Calculated properties

Formula, Case, Functional, Remark, Result
reaction Ir(EtCp)(chd)* → Ir(cyclo[CH2CHCHCHCHCH])(EtCp)* + H* on Ir(211) precovered with 1.6 (EtCp) per nm², "1.82 nm² cell, chd: 1,3-cyclohexadiene", RPBE//rev-vdW-DF2, "an adsorbate's ring lies on the surface, and has nearly left its metal; the reactant is unbound in this method, so this means little", activation barrier from the adsorbed reactant 0.59 eV
N₂H₄* → NH₂NH* + H* step on the (0001) facet of Ru precovered with 1.3 DMPD per nm², "1.59 nm² cell, dmpd: 2,4-dimethylpentadienyl", rev-vdW-DF2, this method missed its lab check on clean surfaces' barriers, activation barrier from the adsorbed reactant 0.80 eV; reverse activation barrier from the separately adsorbed products 1.52 eV